{"formula": "reaction [SbF(OH)₃]⁻ + HF ⇌ [SbF₂(OH)₂]⁻ + H₂O in aqueous solution", "xc": "PBE0-D3(BJ)/SMD//B3LYP-D4 with 12 explicit outer waters", "remark": "not checked against measurements, and ωB97M-V/SMD's mean absolute error on binding constants is 1.8 log units", "log K at 25 °C": 5.0}
{"formula": "hydroxylated monoclinic ZrO2(-111), with 4.5 bridging OH per nm²", "case": "band of the symmetric C-H stretch of CH3 bonded to Si (3 modes per cell) at the reacting site after the step O-H* + SiMe3(NMe2) → O-SiMe3* + HNMe2, 1.3 nm² cell", "xc": "r2SCAN+rVV10", "remark": "not checked against measurements; the product may have lower forms", "absolute IR intensity A per cell (E-field perpendicular to the surface) [km/mol]": 1.5}
{"formula": "gas-phase reaction RuF5 → RuF4 + F", "xc": "RPBE//PBE0-D3(BJ)", "remark": "not checked against measurements", "ΔH_298K of reaction [kJ/mol]": 288.4}
{"formula": "amorphous oxide with a metal composition of In:Ga:Zn = 1:3:2", "case": "Zn atom (bonded to 4 O; 3.19 Å from the defect) at interstitial H (charge -1; as a hydroxyl; nearest metals Zn at 2.2 Å, Ga at 2.5 Å, Ga at 2.7 Å, In at 2.8 Å and Ga at 3.0 Å)", "xc": "HSE06 on r2SCAN geometries", "remark": "such values missed their lab check; a learned potential made the glass; it may ionize in a larger cell; metals trap two of the electrons, and in HSE06 such forms are almost never as stable as charge +1; includes a lasting rearrangement of the glass", "nuclear quadrupole coupling constant C_Q of ⁶⁷Zn [MHz]": 27.3}
{"formula": "Ru(0001) (clean surface)", "case": "reaction HfCl4 → HfCl3* + Cl* at a full inhibitor layer of aniline (bound by aniline → C6H6N* + ½ H2; 1.9 per nm²), less one molecule per cell,, simulation cell cross-section 1.57 nm²", "xc": "r2SCAN+rVV10", "Bader charge on the reacting Ru atom in the transition state [e]": 0.07, "Bader charge on the reacting Hf atom in the transition state [e]": 2.04, "Bader charge on the reacting Cl atom in the transition state [e]": -0.59}
{"formula": "gaseous CoH2Cl", "case": "name: chlorodihydridocobalt", "xc": "ωB97M-V//ωB97X-D3(BJ)", "remark": "a ground state's spin is unsure; a species has a lower, rearranged form", "energy change of the anion on relaxation from the neutral geometry [eV]": -1.57}
{"formula": "H interstitial in amorphous In-Ga-Zn-O (In:Ga:Zn = 2:2:1)", "case": "q = -1, hydroxyl site: O coordinated by In (2.20 Å), In (2.32 Å), In (2.33 Å), next O 1.49 Å away from H", "xc": "r2SCAN", "remark": "a learned potential made the glass; this method's wavenumbers just missed their lab check", "calculated harmonic O-H stretch frequency [cm^-1]": 2627, "length of the O–H bond [Å]": 1.021, "QB(H) [e]": 0.63}
{"formula": "gaseous Pd(dmap)2", "case": "dmap: 1-dimethylamino-2-propoxo", "xc": "ωB97M-V//PBE0-D3(BJ)", "ground-state multiplicity": 1}
{"formula": "the reaction SiHCl* → SiH* + Cl* on Si-terminated Mo3Si(110)", "xc": "harmonic transition-state theory on rev-vdW-DF2", "remark": "this method missed its lab check on barriers", "base-10 logarithm of the forward reaction rate constant in s⁻¹ at 200 °C": 8.3, "base-10 logarithm of the forward reaction rate constant in s⁻¹ at 300 °C": 9.1, "base-10 logarithm of the forward reaction rate constant in s⁻¹ at 400 °C": 9.7, "300 °C reverse rate constant per site at unit coverages, log10(k/s⁻¹)": 9.5}
{"formula": "the gas-phase dissociation Rh(MeCp)(cod)⁺ → Rh(cod)⁺ + MeCp", "case": "cod: 1,5-cyclooctadiene", "xc": "ωB97M-V//ωB97X-D3(BJ)", "remark": "not checked against measurements", "ΔE_diss(0 K) [eV]": 3.46}
{"formula": "hexagonal gallium nitride", "case": "F-for-N substitution (F(N)), uncharged, F shifted off its lattice site, akin to an interstitial next to a vacancy, 1E20 defects per cm³, mean over directions", "xc": "PBEsol (partly with r2SCAN force constants) + T-matrix and Boltzmann transport", "remark": "the same calculation in r2SCAN missed its lab check", "reduction in lattice thermal conductivity at 300 K [%]": 66, "300 K thermal resistivity rise due to defects [m K/kW]": 8.7}
{"formula": "diamond cubic Si", "sg": "Fd-3m", "case": "Se on Si's site next to interstitial N, charge +1, Cs symmetry, local vibrational mode: the highest of 3", "xc": "PBEsol at r2SCAN's lattice", "harmonic mode frequency ω (64-site supercell, Brillouin zone sampled at one point) [cm^-1]": 1013}